InGaAl2P4 in P222_1, No. 17, Ga-site Zn (Zn_Ga), 1/4 substitution by HSE06 (remark: doubtful) -> total magnetic moment per cell 1 μ_B
K2Li2RhO4 in C2/m, No. 12, Li-site Na (Na_Li), 25% Na-doped by r²SCAN -> total magnetic moment per cell 2 μ_B, maximum site-projected spin moment 0.577 μ_B
RbAuC2 in P4/mmm, No. 123, neutral Cu in an interstitial position (Cu_i), 32-atom supercell by DD-RSH-CAM (remark: doubtful) -> total magnetic moment per cell 0.000 μ_B, maximum site-projected spin moment 0.000 μ_B
M'-YTaO4 in P2/c, Pb substituting for Ta, 1 in 4 by PBEsol -> total magnetic moment per cell 1 μ_B, maximum site-projected spin moment 0.194 μ_B
lanthanum yttrium sulfide in P2_1/m, No. 11, S-site P (P_S) (5-fold site), 1/24 substitution by r²SCAN -> total magnetic moment per cell 1 μ_B, maximum site-projected spin moment 0.521 μ_B
In2GaAl3N6 in Pm, neutral In vacancy (site 2 of 2), 24-atom cell by r²SCAN -> total magnetic moment per cell 3 μ_B, maximum site-projected spin moment 0.651 μ_B
AlSBr in C2/m, No. 12, Al-site Cd (Cd_Al), 1/12 substitution by optB86b-vdW -> total magnetic moment per cell 1.002 μ_B, maximum site-projected spin moment 0.346 μ_B
CaThI6 in R-3, No. 148, neutral Ca antisite on the Th site (Ca_Th), 32-atom supercell by PBEsol (remark: doubtful: the moment doesn't fit the electron count, so bands are partly filled on this k-mesh) -> total magnetic moment per cell 1.753 μ_B, maximum site-projected spin moment 0.162 μ_B
Cd4HgS3Te2 in Cm, Sb substituting for Te (site 1 of 2), 1 in 6 by OFR2 (remark: doubtful) -> total magnetic moment per cell 0.117 μ_B, maximum site-projected spin moment 0.025 μ_B
RaCuB2O5 in C2, No. 5, neutral missing B atom (v_B), 27-atom supercell by r2SCAN+rVV10 -> total magnetic moment per cell 4 μ_B, maximum site-projected spin moment 0.808 μ_B
MgGeP2O8 in C2/m, No. 12, neutral missing Ge atom (v_Ge), 48-atom supercell by r2SCAN+D3(BJ) -> total magnetic moment per cell 4 μ_B, maximum site-projected spin moment 0.601 μ_B
wurtzite gallium(III) arsenide, Ga-site Hf (Hf_Ga), 6.25% Hf-doped by r²SCAN (remark: doubtful: the moment doesn't fit the electron count, so bands are partly filled on this k-mesh) -> total magnetic moment per cell 0.854 μ_B, maximum site-projected spin moment 0.283 μ_B